Q: What does HSE06 give for a (100) film of Au8Ag3 (about 13 Å thick ({510} on the underlying cubic axes), with Pt for the outermost Au)?
A: The work function is 5.0 eV.

Q: What does r2SCAN give for a neutral Ag interstitial in LaAg8Zn4 (space group C2/m) (26-atom cell)?
A: The density of states within about 0.4 eV of the Fermi energy is 0.351 states/eV per atom.

Q: What does PBEsol give for Ti$_{2}$Mn$_{2}$Ir$_{2}$ZnAl (space group No. 115)?
A: The density of states within about 0.4 eV of the Fermi energy is 0.815 states/eV per atom, the degree of spin polarisation around E$_{F}$ is -79.40 % and the maximum local spin moment is 1.654 μB.

Task: estimate the LDA result for LaTiAlGe$_{2}$ (1 0 0) (space group No. 119) (6.1 Å thick film) (remark: doubtful: it includes the strain energy of another functional's geometry).
Answer: surface energy σ 1.6 J m⁻²

Task: estimate the PBEsol result for Zn replacing Co in AgCoF$_{4}$ (space group No. 10) (substituted fraction x = 1/4).
Answer: substitutional energy -1.1 eV

Q: What does LDA give for the (001) surface of W3Mo2Ge2Si8 (space group C2/m) (11.4 Å film) (remark: doubtful: it includes the strain energy of another functional's geometry)?
A: The surface energy σ is 2.6 J m⁻².

Q: What does r2SCAN give for Sr$_{6}$Te$_{4}$SSe (space group No. 12)?
A: The directional harmonic mean hole mass ⟨1/m$_{h}$*⟩⁻¹ is 0.420 m0 and the energy of mixing ΔE$_{mix}$ (reference states: Sr$_{6}$S$_{5}$Se and Sr$_{6}$Te$_{5}$Se, both in space group C2/m) is 24.46 meV atom⁻¹.

Task: estimate the PBEsol result for Fe$_{8}$Co (space group No. 139) (remark: without LO-TO splitting).
Answer: top zone-centre optical mode 324 cm^-1

Q: What does EV93 give for ZrTeS$_{4}$ (space group No. 10)?
A: The directional harmonic mean hole mass ⟨1/m$_{h}$*⟩⁻¹ is 0.247 m0.

Task: estimate the optB88-vdW result for Cl replacing S (site 2 of 2) in Sc$_{6}$Se$_{2}$S$_{3}$ (space group No. 12) (substituted fraction x = 1/9) (remark: doubtful: it includes the strain energy of another functional's geometry).
Answer: substitutional energy 1.7 eV

Q: What does r2SCAN give for Zn replacing Sn in SnCo$_{3}$Ge$_{2}$ (space group No. 191) (substituted fraction x = 1/6)?
A: The density of states within about 0.4 eV of the Fermi energy is 0.617 states/eV per atom.

Q: What does HSE06 give for HfMnO$_{4}$ (0 1 0) (space group No. 13) (10.3 Å thick film) (remark: not the ground state)?
A: The E$_{vac}$ − E$_{CBM}$ is 5.9 eV.

Q: What does LDA give for MnNi$_{2}$ (0 0 1) (space group No. 141) (5.4 Å thick film)?
A: The net magnetization is 1.4 μB per atom.

Task: estimate the HSE06 result for a neutral vacancy on the Zn sublattice in Sn$_{2}$ZnO$_{3}$ (space group No. 31) (24-site supercell, all Δμ = 0 relative to the elemental phases) (remark: doubtful: it includes the strain energy of another functional's geometry).
Answer: formation energy E$_{f}$ 2.7 eV

Task: estimate the HISS result for Si replacing Sn in stannite Cu$_{2}$HgSnSe$_{4}$ (substituted fraction x = 1/5).
Answer: calculated widest DOS gap near the Fermi level E$_{F}$ 0.779 eV and calculated energy gap between occupied and unoccupied states 0.779 eV
In the lab, undoped Cu2HgSnSe4 (tetragonal, I-42m) shows a band gap of 0.17 eV.

Task: estimate the HSE06 result for a neutral vacancy on the Ag sublattice (site 2 of 3) in Ag$_{5}$Al (space group No. 59) (24-atom cell, Al-rich growth conditions) (remark: doubtful: it includes the strain energy of another functional's geometry).
Answer: formation energy E$_{f}$ 0.7 eV

Task: estimate the r2SCAN result for Sc2IrBiO8 (space group Cmmm) (remark: not the ground state).
Answer: maximum local spin moment 0.944 μB

Task: estimate the LDA result for NbMoTi$_{2}$O$_{8}$ (space group No. 21).
Answer: net magnetization 0.2 μB per atom

Task: estimate the WC result for Nb$_{6}$Mo$_{6}$Pb$_{2}$SiGe (space group No. 146).
Answer: density of states within about 0.4 eV of the Fermi energy 0.495 states/eV per atom

Task: estimate the r2SCAN result for Mg$_{4}$La$_{2}$IrRh (space group No. 38).
Answer: volume 23 Å³/atom

Task: estimate the PBEsol result for Pb replacing Au in TiAu$_{2}$ (space group No. 139) (substituted fraction x = 1/18).
Answer: substitutional energy 2.3 eV

Task: estimate the PBEsol result for Ti replacing Sc in Sc$_{2}$Mn$_{2}$CSi$_{2}$ (space group No. 139) (substituted fraction x = 1/10).
Answer: density of states within about 0.4 eV of the Fermi energy 0.797 states/eV per atom, degree of spin polarisation around E$_{F}$ -2.89 %, net spin magnetisation per cell 5.646 μB and maximum local spin moment 0.557 μB

Task: estimate the LDA result for a freestanding sheet of GeP (germanium monophosphide) (space group No. 164) (2-layer).
Answer: E$_{vac}$ − E$_{CBM}$ 4.6 eV

Q: What does r2SCAN+SOC give for Zr$_{3}$Rh$_{2}$AuAl$_{3}$ (10$\bar{1}$0) (space group No. 189) (12.5 Å thick film) (remark: doubtful: it includes the strain energy of another functional's geometry)?
A: The surface energy σ is 2.1 J m⁻².

Q: What does PBEsol give for MoCo$_{2}$Al (space group No. 225)?
A: The a-axis length is 5.820 angstrom.

Q: What does r2SCAN give for NiAs-type NbS (space group P63/mmc)?
A: The a-axis length is 3.298 angstrom and the unit-cell parameter c is 6.629 angstrom.
As measured, it has a = 3.32, c = 6.46 Å (NiAs type, 298 K).

Task: estimate the SevenNet-0 (machine-learned potential) result for Sc$_{2}$N (space group No. 166).
Answer: bulk modulus B 153 GPa

Q: What does HSE06 give for a neutral As vacancy in Y4AsSe3 (space group Pm-3m) (32-atom cell, from the pure elements) (remark: doubtful: it includes the strain energy of another functional's geometry)?
A: The formation energy E$_{f}$ is 4.1 eV.

Q: What does r2SCAN+rVV10 give for Ca replacing La (8-fold site) in La$_{2}$SiO$_{5}$ (lanthanum monosilicate) (space group No. 14) (substituted fraction x = 1/8)?
A: The substitutional energy is 4.3 eV.

Q: What does sX-LDA give for the (10$\bar{1}$0) surface of ZnSnF$_{6}$ (zinc hexafluorostannate) (space group No. 148) (6.0 Å thick film)?
A: The ionisation energy is 11.0 eV.

Task: estimate the BEEF-vdW result for neutral antisite Pt on the Hf sublattice (next to 1 S and 5 Se) in a sheet of Hf$_{2}$Pt$_{3}$S$_{7}$Se$_{3}$ (30-site supercell, all Δμ = 0 relative to the elemental phases) (remark: doubtful: it includes the strain energy of another functional's geometry).
Answer: formation energy E$_{f}$ 3.2 eV

Q: What does HSE06 give for the (001) surface of Ti2Nb2C3 (space group C2/m) (15.8 Å film)?
A: The work function is 3.3 eV.